Calculated properties

Formula; System; Theory; Remark; Initial-state Hf 4f binding-energy shift from the perfect crystal (one atom 3.4 Å from the defect's centre) [eV]; Initial-state Hf 4f binding-energy shift from the perfect crystal (one atom 4.2 Å from the defect's centre) [eV]; Initial-state Hf 4f binding-energy shift from the perfect crystal (one atom 4.4 Å from the defect's centre) [eV]; Initial-state Hf 4f binding-energy shift from the perfect crystal (one atom 4.5 Å from the defect's centre) [eV]
monoclinic hafnium oxide; Sc substitutional on Hf adjacent to a Sc substitutional on Hf, q = 0; DFT-r2SCAN; such values missed their lab check, which had only other elements; 0.20; 0.24; -0.04; -0.04